DFT results

Formula  Space group  Case  Functional  Remark  Result
one tungsten atom on free-standing monolayer 1H-WSe2 with oxygen in place of one selenium of the upper face  -  -  rev-vdW-DF2 on r²SCAN+rVV10 geometries  not checked against measurements; the top is a crossing of two electronic states; a trap on the path costs more to leave; from below, a trap on the path costs more to leave; assumes that the spin changes freely; this method shows no barrier at that structure  energy barrier for penetration through the sheet from below, measured from the landing site -0.13 eV
Pb2ZrTiO6  R3m  W on Ti's site  G0W0 from r²SCAN + r²SCAN relaxation energies  spin-orbit coupling matters here, and is left out; less sure for a partly filled d or f shell; a charge may not be stable; the host's gap is unsure; not converged with the cell's size; not checked against measurements  E(+2/+1) - E_VBM 3.41 eV
amorphous InGaZnO4  -  O atom (bonded to 2 In, 1 Ga and 1 Zn; to 2 In and 2 Ga without the defect; 3.10 Å from the defect) at an O vacancy (charge 0; the missing O was bonded to 1 In and 2 Ga; nearest metals Ga at 1.6 Å, Ga at 1.8 Å, In at 2.3 Å, Zn at 2.9 Å and Zn at 3.0 Å)  r2SCAN  not checked against measurements; a learned potential made the glass; with the core hole its sign may differ  O 1s BE shift (initial state only) vs. mean O BE of the defect-free film -0.04 eV; initial-state ΔBE(O 1s) vs. the same atom without the defect -0.02 eV
gas-phase reaction SiMe3(OiPr) → SiHMe3 + Me2CO  -  -  CCSD(T)//PBE0-D3(BJ)  not checked against measurements  enthalpy of activation at 298 K (one step) 296.8 kJ mol⁻¹
amorphous Al2O3 with 7.2 OH per nm²  -  reaction O-H* + BCl3 → O-BCl2* + HCl, 1.11 nm² cell  HSE06-D3(BJ)//r²SCAN+rVV10  r2SCAN+rVV10 missed its lab check on barriers; a lower path may exist; includes a surface proton's move; one patch of a glass that a learned potential made; other bonds change too; the saddle may be that of another motion; the slab has a lower form  activation energy Ea referenced to the adsorbed state 0.68 eV
two-atom system of uncharged F and Ga in free space  -  lowest state identified, atoms colliding head-on, vs. initial relative kinetic energy  scalar-relativistic PBE0  not checked against measurements  closest-approach distance at 1 eV 1.298 Å; closest-approach distance at 3 eV 1.259 Å; closest-approach distance at 10 eV 1.166 Å; closest-approach distance at 30 eV 1.025 Å; closest-approach distance at 100 eV 0.821 Å; closest-approach distance at 300 eV 0.604 Å
aqueous ligand substitution [Ta(O2)(OH)3(H2O)2] + H2O2 → [Ta(O2)2(OH)(H2O)3] + H2O  -  ligand, in any protonation state: peroxide  ωB97M-V/SMD//B3LYP-D4 with no outer waters  not checked against measurements, and ωB97M-V/SMD's mean absolute error on binding constants is 8.1 log units  log K at 25 °C -0.3; standard Gibbs free energy change for the reaction at 25 °C 1.5 kJ mol⁻¹
clean (001) facet of m-WO3  -  etch step HF(g) → F (on 1 W) + H (on 1 O) (HF splitting its H-F bond, starting over W and O), periodic surface cell, 1.08 nm² in area  r²SCAN+rVV10  -  zero-point energy contribution to the activation energy from the adsorbed state -0.08 eV; zero-point vibrational energy correction to the TS energy, with separated reactants as the zero of energy 0.00 eV; zero-point energy correction to the pre-reaction adsorption energy 0.08 eV; ZPE correction to the reaction energy (separated reactants → product) 0.13 eV